With DFT (PBEsol), we obtain for Cd3HgS2Se2 [R3m] a heat of formation of -0.5 eV atom⁻¹.
With DFT (PBEsol), we obtain for BeCd3Te2Se2 [Cmm2] a heat of formation of -0.5 eV atom⁻¹.
Calculations on RuNiSn4 [R-3m] with RPA@r2SCAN yield a heat of formation of -0.2 eV atom⁻¹.
With PET-MAD-S 1.6 (machine-learned potential), we obtain for CaCuTeF [P4/nmm] a heat of formation of -2.1 eV atom⁻¹.
With r2SCAN-L, we obtain for CuIn4 [Pm-3m] a heat of formation of 0.1 eV atom⁻¹.
With HSE06 hybrid DFT, we obtain for SrHg2Si2 [I4/mmm] a heat of formation of 0.0 eV atom⁻¹.
With TM, we obtain for ScAl2B6 [P6/mmm] a heat of formation of -0.4 eV atom⁻¹.
With r2SCAN meta-GGA, we obtain for ZrAl2B6 [R-3m] a heat of formation of -0.3 eV atom⁻¹.
With AM05, we obtain for Pd4Al3 [Immm] (remark: doubtful: it includes the strain energy of another functional's geometry) a heat of formation of -0.7 eV atom⁻¹.
With DFT-LDA, we obtain for NaLiSO4 [I-4] a heat of formation of -2.2 eV atom⁻¹.
Calculations on Au2SiS3 [Cmc21] with r2SCAN+D3(BJ) yield a heat of formation of -0.4 eV atom⁻¹.
With HSE06 hybrid DFT, we obtain for Hf2PdAg [P4/mmm] a heat of formation of -0.3 eV atom⁻¹.
Calculations on AgPS [Pnma] with DFT (PBEsol) yield a heat of formation of -0.1 eV atom⁻¹.
Calculations on ZrTaMo2 [Fm-3m] with HSE06 hybrid DFT (remark: doubtful: it includes the strain energy of another functional's geometry) yield a heat of formation of 0.0 eV atom⁻¹.
With PBEsol+D3, we obtain for BeCdGe2P4 [I-4] (remark: doubtful: it includes the strain energy of another functional's geometry) a heat of formation of -0.2 eV atom⁻¹.
Calculations on Li2CdSnSe4 [I-42m] with MACE-MPA-0 (machine-learned potential) yield a heat of formation of -0.8 eV atom⁻¹.
Calculations on SnSi9 [R3m] with PET-MAD-S 1.6 (machine-learned potential) yield a heat of formation of 0.1 eV atom⁻¹.
Calculations on Ba2CdSeO6 [Fm-3m] with SCAN yield a heat of formation of -2.0 eV atom⁻¹.
With r2SCAN meta-GGA, we obtain for ReRuRhGe [F-43m] a heat of formation of 0.4 eV atom⁻¹.
Calculations on HfPdGa [P-6m2] with r2SCAN+SOC yield a heat of formation of -0.7 eV atom⁻¹.
With vdW-DF-cx, we obtain for Pb2BiI [R-3m] (remark: doubtful: it includes the strain energy of another functional's geometry) a heat of formation of -0.4 eV atom⁻¹.
With PET-OMAD-S (machine-learned potential), we obtain for B1 GaP a heat of formation of -0.1 eV atom⁻¹. As measured, GaP (cubic, F-43m) has a formation enthalpy of -102 kJ/mol, or -0.529 eV/atom.
With r2SCAN meta-GGA, we obtain for Zr4V4SiGe3 [I4mm] a heat of formation of -0.8 eV atom⁻¹.
With PET-OMat-S (machine-learned potential), we obtain for In7N3Sb4 [R3] a heat of formation of 0.1 eV atom⁻¹.